Simulation summary

Compound	Symmetry	Case	Functional	Remark	Result
the product complex of the gas-phase protolysis TiH2Br2 + H2 → TiH3Br + HBr	-	singlet	PBE0-D3(BJ)//ωB97X-D3(BJ)	not checked against measurements	enthalpy relative to the separated reactants at 298 K 163.4 kJ/mol
ordered GeSe0.25S0.75	P-1, triclinic	B_Ge defect, ordered alloy, host site 2i (neighbors: 2 × S, 1 × Se, ⟨d⟩ = 2.47 Å)	hybrid DFT (HSE06)	a lower state may be missing; not checked against measurements	highest stable charge q 1 e; lowest stable defect charge state -1 e
CaF2(111)	-	reaction Ca(OCH3)* + F* + Si(CH3)3(OCH3)(g) → Ca(OCH3)2* + SiF(CH3)3(g) at a top Ca atom (originally bonded to 7 F), 1.52 nm² cell	RPBE//r2SCAN+rVV10	not checked against measurements	ligand uptake energy (negative = exothermic) 0.31 eV
noncrystalline SiO2 surface with 4.1 OH per 100 Å²	-	etch step (*O)SiF3 + CHF3(g) → *OCHF2 + SiF4(g) (CHF3 breaking the last Si-O back bond; once the site has reacted with 2 HF), Si site, reactant r(Si-F) = 1.56, 1.57, 1.57 Å and r(Si-O) = 1.60 Å, rupture of the 1.60 Å bond, A_cell = 1.45 nm²	HSE06-D3(BJ)//r2SCAN+rVV10	not checked against measurements; a better way to the gas may need less; one patch of a glass that a learned potential made; one site of one small amorphous model; the surface is metastable, as it has a lower form	desorption energy E_des of the volatile product 0.28 eV
Cu (copper)	Fm-3m, cubic	Mo randomly substituted for Cu, concentration of 12.0 per 100 lattice sites, magnetic moments initialized parallel, no lattice vibrations, isotropic average, spin-up and spin-down channels conducting in parallel	LDA + Kubo-Greenwood on PBEsol geometries	spin mixing could raise it; relaxed without spin	ρ0 134 μΩ cm; specific residual resistivity of the defects ρ0/c 11 μΩ cm per % of sites
amorphous HfO2 with 6.7 OH per nm²	-	S atom (in a molecule with no bond to the surface; bonded to 3 O and C) of intact adsorbed MeSO3H, coverage 0.84 per nm²	HSE06 ΔSCF on r2SCAN+rVV10 geometries	its lab check passed, but had no case like this; one small patch, and a learned potential made the glass; at best metastable, as a reacted form is lower	S 2p3/2 BE (vs. E_vac of the adsorbate-free surface, one-point calibration to experiment) 173.50 eV
Pd-In compound Pd2In	Pnma, orthorhombic	(100) surface orientation, [010] transport direction, no grain boundaries, purely diffuse surface scattering	r2SCAN + a Boltzmann size-effect model	not checked against measurements; its bulk resistivity comes from a calculation that missed its lab check	thin-film resistivity at 295 K and 5 nm thickness 18.6 μΩ cm; thin-film resistivity at 295 K and 10 nm thickness 14.2 μΩ cm; thin-film resistivity at 295 K and 20 nm thickness 11.9 μΩ cm
an extra Ir atom in organosilicate glass (SiCOH) with one methyl group to three Si	-	charge 0, mean over cells' lowest sites	DFT (r2SCAN)	not checked against measurements; the glass is a bond-switching model	insertion energy relative to bulk Ir 3.90 eV; E_sol (ref. free Ir atom) -3.21 eV
adsorbate-free CuO(111)	-	reaction CuCl2(PMe3)* + PMe3(g) → CuCl2(PMe3)2* at a top Cu atom (originally bonded to 3 O), surface area of 1.39 nm² per cell	HSE06-D3(BJ)//r2SCAN+rVV10	not checked against measurements; a state is an ion pair, not a neutral adsorbed molecule; a state may be metastable; an electron also moves, which the equation doesn't show; r2SCAN+rVV10 distorts this crystal's cell	ligand uptake energy (negative = exothermic) -0.61 eV
amorphous In-Ga-O with In:Ga = 1:2	-	In atom (with a share of the trapped electrons; neighbours O at 2.13, 2.24, 2.27 and 2.44 Å; nearest metal In at 2.94 Å; 1.9 Å from the defect) at an O vacancy holding one H (charge -1; as H on metal; the missing O was bonded to 2 In and 1 Ga; nearest metals In at 1.9 Å, In at 1.9 Å, Ga at 1.9 Å, In at 3.3 Å and Ga at 3.5 Å)	DFT (r2SCAN)	such values missed their lab check, which had only other elements; a learned potential made the glass; metals trap two of the electrons, and in HSE06 such forms are almost never as stable as charge +1	¹¹⁵In quadrupolar coupling constant C_Q -358 MHz; electric field gradient asymmetry parameter 0.29
oxidative addition Ru(CO)3(g) + GeH4(g) → RuH(GeH3)(CO)3(g)	-	-	transition-state theory with Eckart tunneling on ωB97M-V//ωB97X-D3(BJ)	this method missed its lab check on rates; in ωB97M-V at 300 °C it's limited by collisions, so only an upper bound; overstated, as the saddle lies below the reactants; may be far slower at low pressure	high-pressure-limit log₁₀(reaction efficiency per collision) at 100 °C 0.0; high-pressure-limit log₁₀(reaction efficiency per collision) at 200 °C 0.0; high-pressure-limit log₁₀(reaction efficiency per collision) at 300 °C 0.0; high-pressure-limit log₁₀(reaction efficiency per collision) at 400 °C 0.0
bilayer of GaSe-type Ga2SSe (Se-Ga-Ga-S from the bottom) on HfS2 in AbC AbbA stacking	-	registry given bottom first, anions in caps, strained to a shared lattice constant a	HSE06 on r2SCAN+rVV10 geometries	not checked against measurements	computed electronic band gap 1.47 eV
GaSb (space group F-43m) doped with 2.7×10²⁰ cm⁻³ Ge occupying 1.56% of the Sb sublattice	-	non-SOC calculation, ordered array of charge-neutral dopants, undoped r2SCAN+rVV10 cell parameters	DFT (r2SCAN)	the same calculation in HSE06 missed its lab check	computed doping-induced change in the separation of the host-like conduction and valence band edges -0.019 eV
alpha-gallium mononitride	-	B_Ga–Be_Ga pair, μ_tot(q = 0) = 1 μB, μ_tot(q = -1) = 0 μB	DFT (r2SCAN)	the pair isn't bound at some charges; from an extrapolated curve; such barriers missed their lab check, and real ones can be far lower	non-radiative electron-capture barrier by Marcus theory, starting from charge state 0 0.33 eV; classical hole capture barrier at charge -1 from the configuration coordinate diagram 0.07 eV; Marcus hole-capture barrier, q = -1 0.06 eV
an extra Ir atom in amorphous SrTiO3	-	charge +1, Fermi level at mid-gap, mean over cells' lowest sites	DD-PBE0 on r2SCAN geometries	not checked against measurements; a learned potential made the glass	E_sol (ref. free Ir atom) -4.56 eV
TiAlN2 (titanium aluminum nitride)	I41/amd, tetragonal	Nb interstitial migration, chemically ordered alloy	DFT (r2SCAN)	not checked against measurements; a lower path may be missing	migration energy for three-dimensional diffusion 3.25 eV; solution energy at the highest saddle point, relative to bulk Nb 12.23 eV
β-gallium sesquioxide	C2/m, monoclinic	Al_Ga–Ca_Ga pair, charge 0, spin 1/2, on the Ga site with 6 O at a mean 2.00 Å and the Ga site with 6 O at a mean 2.00 Å, about C1 symmetry, nucleus: Ga with 4 O at 1.83 to 1.87 Å, 4.19 Å from the atom with the most spin	hybrid DFT (HSE06)	-	CQ(⁶⁹Ga) 14.9 MHz; asymmetry parameter η 0.88; Voronoi spin population of the atom 0.001 electrons; PAW-sphere p spin population of the atom 0.001 electrons; d contribution to the site's PAW-sphere spin magnetisation 0.001 electrons
gas-phase reaction [In(NMe2)3]2 → 2 In(NMe2)3	-	-	ωB97M-V//PBE0-D3(BJ)	not checked against measurements	reaction Gibbs free energy at 700 K and 1 bar 61 kJ/mol
Zn on In's site beside a vacancy of Se in free-standing monolayer InSe	-	-	r2SCAN+rVV10 + spin-orbit coupling	such values missed their lab check	donor level (+1/0) above Ev 0.56 eV; donor level (+1/0) below Ec 1.48 eV; (+1/0) charge transition level relative to the vacuum level -5.68 eV; acceptor level (0/-1) above Ev 1.03 eV; acceptor level (0/-1) below Ec 1.02 eV; (0/-1) charge transition level relative to the vacuum level -5.21 eV
alpha-Al2O3	R-3c	interstitial Cu, net spin 2 μB at charge +3 and 1 μB at charge +2	DFT (r2SCAN)	such values missed their lab check	PL FWHM (0 K, electron capture, initial charge +3) 0.74 eV
gaseous LuH	-	name: lutetium monohydride	G0W0@ωB97X-D3(BJ)//ωB97X-D3(BJ)	not checked against measurements	EB of occupied level 1 (numbered from the HOMO, degenerate levels grouped) 6.6 eV; EB of occupied level 2 (numbered from the HOMO, degenerate levels grouped) 10.2 eV; EB of occupied level 3 (numbered from the HOMO, degenerate levels grouped) 17.1 eV; EB of occupied level 4 (numbered from the HOMO, degenerate levels grouped) 17.4 eV; EB of occupied level 5 (numbered from the HOMO, degenerate levels grouped) 37.1 eV
the reaction Ir(C2H4)2(acac)* → Ir(CH3C(O)CC(CH3)O)(C2H4)2* + H* on Ir(211) precovered with 5.5 H per nm²	-	1.82 nm² cell, acac: acetylacetonate	r2SCAN+rVV10//rev-vdW-DF2	the same calculation in rev-vdW-DF2 missed its lab check on clean surfaces' barriers	activation energy from the adsorbed reactant 1.07 eV; transition-state energy referenced to the vapour-phase reactant -1.55 eV; transition-state destabilization relative to the clean surface, both energies referenced to the gas (positive = less stable) 1.43 eV
the gas-phase dissociation AlCl2(hmds)⁻ → AlCl(hmds)⁻ + Cl	-	hmds: bis(trimethylsilyl)amido	ωB97M-V//ωB97X-D3(BJ)	not checked against measurements	reaction energy for dissociation at 0 K 3.95 eV
amorphous 2:1:3 indium-gallium-zinc oxide	-	O atom (bonded to 1 In and 2 Zn; 3.73 Å from the defect) at interstitial H (charge -1; as a hydroxyl; nearest metals Zn at 2.5 Å, In at 2.5 Å, Zn at 2.5 Å, Zn at 2.6 Å and In at 2.7 Å)	HSE06 on r2SCAN geometries	such values missed their lab check; a learned potential made the glass; it may ionize in a larger cell; metals trap two of the electrons, and in HSE06 such forms are almost never as stable as charge +1	electric quadrupole coupling constant C_Q of the O-17 nucleus 4.51 MHz
amorphous 1:2:1 indium-gallium-zinc oxide	-	O atom (bonded to 1 In, 2 Ga and 1 Zn; 3.01 Å from the defect) at an O vacancy holding one H (charge -1; as H on metal; the missing O was bonded to 1 In and 2 Ga; nearest metals Ga at 1.9 Å, Ga at 1.9 Å, Zn at 3.0 Å, Ga at 3.1 Å and Ga at 3.2 Å)	DFT (r2SCAN)	not checked against measurements; a learned potential made the glass; it may ionize in a larger cell; metals trap two of the electrons, and in HSE06 such forms are almost never as stable as charge +1; includes a lasting rearrangement of the glass; without the cell's charged background, about 0.2 eV higher per unit of positive charge; with the core hole its sign may differ	ΔEB(O 1s, initial state) with respect to the pristine-film O average 0.88 eV; initial-state oxygen 1s core-electron binding energy minus that of the same atom without the defect 0.08 eV
amorphous In-Ga-Zn oxide (In:Ga:Zn = 2:3:1)	-	O atom (bonded to 2 In and 2 Ga; 2.89 Å from the defect) at interstitial H (charge +1; as a hydroxyl; nearest metals Ga at 2.4 Å, Ga at 2.5 Å, In at 2.7 Å, Ga at 2.9 Å and Ga at 3.0 Å)	LAK on r2SCAN geometries	such values missed their lab check; a learned potential made the glass	electric quadrupole coupling constant C_Q of the O-17 nucleus 3.00 MHz
silicon–oxygen bond rupture by HF2⁻ together with NH4⁺ in water for the Si(OSiH3)(CH3)2–OSiH3 cluster representing a low-k organosilicate	-	associative reaction path, 1 M etchant as a preformed complex, 3 added explicit waters	PBE0-D3(BJ)/SMD//B3LYP-D4	this method missed its lab check; the change with temperature is unreliable	lg(k/s⁻¹) per bond from Eyring theory at 80 °C and c(preassociated etchant) = 1 mol/L -0.7
near-interface V_Si at SiO2/4H-SiC(1-100)	-	interface 2, site 1.1 Å inside 4H-SiC, with 3 C and 1 O nearest neighbours bonded	hybrid DFT (HSE06)	one site in one model; a metastable level; the defect moves or rebonds away from this site; includes a wider rearrangement of the stack; its rebonding leaves an atom further out short of a bond; a broken-symmetry spin state; this method missed its lab check	thermodynamic transition level ε(0/-1) relative to the 4H-SiC valence band maximum 2.54 eV; ε(0/-1) relative to the conduction band minimum of 4H-SiC, measured downward 0.60 eV; Et − Ev (0/-1), a-SiO2 5.04 eV; separation between the amorphous SiO2 conduction-band edge and the 0/-1 trap level, EC − Et 2.44 eV
MgAl2O4 spinel	Fd-3m	Pd on Mg's site	hybrid DFT (HSE06)	less sure for a partly filled d or f shell; the host's gap may be too narrow	donor level (+1/0) above Ev 2.27 eV; donor level (+1/0) below Ec 4.91 eV; acceptor level (0/-1) above Ev 4.13 eV; acceptor level (0/-1) below Ec 3.06 eV; double acceptor level (-1/-2) above Ev 6.13 eV; double acceptor level (-1/-2) below Ec 1.05 eV
bare Si(111) reconstructed 2×2 with adatoms and rest atoms	-	O atom (bonded to H and C; donating an H bond to O) of intact adsorbed acetylacetone (enol), at a coverage of 0.65/nm²	HSE06 ΔSCF on r2SCAN+rVV10 geometries	the real surface's full reconstruction is left out; at best metastable, as a reacted form is lower	O 1s BE (vs. E_vac of the adsorbate-free surface, one-point calibration to experiment) 536.77 eV
third intermediate in the aqueous cleavage of the Hf-O bond of HfF3-OSi(OH)3 (a cluster model of a silicate of Hf) by HF2⁻	-	3 further explicit waters, etchant at 1 mol/L, a path on which the metal first binds the new group; at this point: with the bond whole and a new group other than water on the metal	B3LYP-D4/C-PCM	-	interatomic distance r(Hf-O) for the bond to the departing group 2.291 angstrom
diamond-cubic germanium	Fd-3m, cubic	N_Ge–V_Ge pair, at the measured lattice, charge 0, spin 1/2, about Cs symmetry, nucleus: Ge with 4 Ge at 2.45 to 2.47 Å, 2.47 Å from the atom with the most spin, mean of 2 alike	r2SCAN on HSE06 geometries	probably depends on the cell's size; sensitive to the k-mesh	Voronoi spin population of the atom 0.042 electrons